Simulation summary

r²SCAN run on Ni₂CoFe₂ in R3̄m finished: V/N = 11.1 Å3/atom
PBEsol run on Al₅InP₂As₄ in P3m1, neutral phosphorus vacancy (site 2 of 2), 48-atom cell, from the pure elements finished: E_form = 3.82 eV
PBEsol run on ZnCdSSe(010) surface in Pm, 10.1 Å film finished: ionization potential = 5.82 eV
LAK run on MgLiH₃(112̄0) surface in R3̄, 7.4 Å film (remark: doubtful: it includes the strain energy of another functional's geometry) finished: surface energy per unit area = 0.60 J m-2
PBEsol run on Pb4Sn2Mg2Te3S5 in P1 finished: ΔH_mix relative to Pb₂SnMgTe₄ (C2/m) and Pb₂SnMgS₄ (C2/m) = 60.34 meV atom⁻¹
PET-OMat-S (machine-learned potential) run on Ni₂NbTi in Imma finished: B_0 = 164 GPa
LDA run on Cs2TeI6 in Fm-3m finished: theoretical largest energy gap near the Fermi level = 1.206 eV, theoretical HOMO-LUMO gap = 1.206 eV; vs lab value: optical gap = 1.59 eV (approximate, UV-visible diffuse reflectance)
LDA run on NiV(110) surface in P4/mmm, 10.6 Å film finished: density of states within about 0.2 eV of the Fermi energy = 1.202 states/eV per atom
HISS run on TiTa₃C₃Si in Cm, neutral carbon vacancy (next to 3 Ta and 2 Ti), 24-atom cell finished: density of states within about 0.4 eV of the Fermi energy = 0.268 states/eV per atom
MACE-MPA-0+D3(BJ) (machine-learned potential) run on Sn₃GeSSe₇ in Cm, antimony replacing selenium (site 6 of 7), 1 in 21 finished: substitution energy E_sub = 1.11 eV
r²SCAN run on Al₅P₄As in Cm, neutral fluorine in an interstitial position, 50-atom cell, from the pure elements finished: E_form = -2.07 eV
r²SCAN run on Gd₂O₂Te(101) surface in I4/mmm, 11.2 Å film finished: net spin moment = 2.80 μB per atom